Calculated properties

the reaction Ir(C2H4)Cl2* → IrCl2* + C2H4* on Ir(111) by harmonic transition-state theory on rev-vdW-DF2 (remark: this method missed its lab check on barriers) => log₁₀ of the forward rate constant kf (s⁻¹) at 200 °C 8.4, log₁₀ of the forward rate constant kf (s⁻¹) at 300 °C 9.2, log₁₀ of the forward rate constant kf (s⁻¹) at 400 °C 9.7
conversion of adsorbed MoO(OH)Cl2 and adsorbed hydrogen into adsorbed MoOCl2 and adsorbed H2O on Mo(110) by harmonic transition-state theory on r2SCAN+rVV10//rev-vdW-DF2 (remark: the same calculation in rev-vdW-DF2 missed its lab check on barriers; the saddle is only one stage's, and another may be higher; DFT didn't follow the whole path; further bonds break past the saddle) => base-10 logarithm of the per-site forward rate constant in s⁻¹ at 200 °C and unit coverages -4.8, base-10 logarithm of the per-site forward rate constant in s⁻¹ at 300 °C and unit coverages -1.6, base-10 logarithm of the per-site forward rate constant in s⁻¹ at 400 °C and unit coverages 0.7, base-10 logarithm of the per-site reverse rate constant in s⁻¹ at 300 °C and unit coverages 9.6
cleavage of SiFN(CH3)2* into N(CH3)2* and SiF* on IrSi(011) terminated by Si (axis convention b < a < c) by harmonic transition-state theory on r2SCAN+rVV10//rev-vdW-DF2 (remark: the same calculation in rev-vdW-DF2 missed its lab check on barriers) => log₁₀ of the forward rate constant kf (s⁻¹) at 200 °C 4.7, log₁₀ of the forward rate constant kf (s⁻¹) at 300 °C 6.3, log₁₀ of the forward rate constant kf (s⁻¹) at 400 °C 7.5, base-10 logarithm of the per-site reverse rate constant in s⁻¹ at 300 °C and unit coverages 11.4
hydrogen-transfer step CH3CH2OH* + Me-amd* → CH3CH2O* + HMe-amd* over Rh(111), HMe-amd: N,N'-dimethylacetamidine, Me-amd: N,N'-dimethylacetamidinate by harmonic transition-state theory on rev-vdW-DF2 (remark: this method missed its lab check on barriers) => base-10 logarithm of the per-site forward rate constant in s⁻¹ at 200 °C and unit coverages 9.8, base-10 logarithm of the per-site forward rate constant in s⁻¹ at 300 °C and unit coverages 9.9, base-10 logarithm of the per-site forward rate constant in s⁻¹ at 400 °C and unit coverages 9.9, base-10 logarithm of the per-site reverse rate constant in s⁻¹ at 300 °C and unit coverages 10.6